* UPTe in I4/mmm, arsenic-on-phosphorus substitution, on 1 of 10 sublattice sites: LDA (remark: doubtful: it includes the strain energy of another functional's geometry) substitution energy 0.37 eV
* zirconium(IV) selenide in P6<sub>3</sub>/mmc, phosphorus-on-selenium substitution (site 2 of 2), on 1 of 24 sublattice sites: r²SCAN+D3(BJ) substitution energy 1.58 eV
* Mo<sub>4</sub>Ti<sub>2</sub>Si<sub>5</sub> in C2/c, aluminum-on-silicon substitution (next to 6 Mo, 3 Si and 1 Ti), on 1 of 20 sublattice sites: BEEF-vdW (remark: doubtful: it includes the strain energy of another functional's geometry) substitution energy 0.38 eV
* B2 AlPd in Pm-3m, bismuth-on-palladium substitution, on 1 of 16 sublattice sites: HSE06 (remark: doubtful) substitution energy 4.28 eV
* cubic double perovskite strontium aluminum tantalate, arsenic-on-oxygen substitution, on 1 of 24 sublattice sites: SOGGA11 substitution energy 7.86 eV
* GeBi4Te7 in P-3m1, Se substituting for Te (site 3 of 4), 1 in 21: HSE06 (remark: doubtful: it includes the strain energy of another functional's geometry) substitution energy -0.13 eV
* ilmenite magnesium metatitanate, iridium-on-magnesium substitution, on 1 of 8 sublattice sites: rSCAN (remark: doubtful: it includes the strain energy of another functional's geometry) substitution energy 7.18 eV
* Pb<sub>7</sub>S<sub>2</sub>Te<sub>5</sub> in P-1, gallium-on-lead substitution (next to 3 S and 3 Te), on 1 of 14 sublattice sites: SCAN+rVV10 (remark: doubtful: it includes the strain energy of another functional's geometry) substitution energy 0.88 eV
* In<sub>2</sub>Ag<sub>7</sub>Au<sub>3</sub> in P3m1, zinc-on-silver substitution (site 1 of 7), on 1 of 28 sublattice sites: PBEsol (remark: doubtful) substitution energy -0.07 eV
* Au7Zn in Fm-3m, In substituting for Zn, 1 in 4: r2SCAN substitution energy -0.09 eV
* ScY<sub>3</sub>O<sub>6</sub> in R-3, arsenic-on-scandium substitution (site 1 of 2), on 1 of 4 sublattice sites: PET-OMat-S (machine-learned potential) substitution energy 6.93 eV
* Zn<sub>5</sub>Cd<sub>2</sub>S<sub>5</sub>Se<sub>2</sub> in R3m, antimony-on-sulfur substitution (site 4 of 5), on 1 of 15 sublattice sites: MACE-MPA-0 (machine-learned potential) substitution energy 2.44 eV
* Sn<sub>4</sub>CuPd in Fmmm, silver-on-copper substitution, on 1 of 4 sublattice sites: r2SCAN (remark: doubtful: it includes the strain energy of another functional's geometry) substitution energy -0.14 eV
* Hf2GeSb in R3m, Pb substituting for Sb, 1 in 13: r2SCAN substitution energy 1.59 eV
* ordered Hf<sub>0.5</sub>Zr<sub>0.5</sub>S<sub>1.75</sub>Te<sub>0.25</sub> in Pm, selenium-on-sulfur substitution (site 3 of 7), on 1 of 14 sublattice sites: HSE06+D3(BJ) (remark: doubtful: it includes the strain energy of another functional's geometry) substitution energy 0.53 eV
* Ca3Pd2 in R-3, Hf substituting for Ca (14-fold site), 1 in 18: SevenNet-0 (machine-learned potential) substitution energy 0.39 eV